Computed values

compound; symmetry; system; method; remark; result
NbTi8(001) surface; #139; t_film = 6.0 Å; GGA-PBEsol; -; workfunction 4.06 eV
Li3SrNb4O12; Im-3; -; r²SCAN; -; cell parameter a 7.648 Å
Bi2CaO4(110) surface; #12; t_film = 13.3 Å; HSE; -; IP 6.27 eV
GaPO2S2; #1; antimony replacing phosphorus, 1 out of 6; MACE-MPA-0 (machine-learned potential); -; substitutional energy 2.45 eV
ZnLaSi(11-20) surface; #187; t_film = 4.2 Å; r²SCAN; -; surface formation energy 1.28 J m⁻²
Nb5Ge2Sb; #140; neutral hydrogen at an interstitial site, 32-atom host supercell; LDA; -; electronic density of states near the Fermi level (within about 0.4 eV) 0.585 states/eV per atom
Ti2C (dititanium carbide); -; (100)-cut slab, ≈10 Å thick, Ti → Cr substitution at the outermost Ti sites; GGA-PBEsol; doubtful; max. atomic spin moment ms 2.083 μB
Cu2SrSi2(100) surface; #139; t_film = 8.3 Å; HSE; -; electronic density of states near the Fermi level (within about 0.2 eV) 0.311 states/eV per atom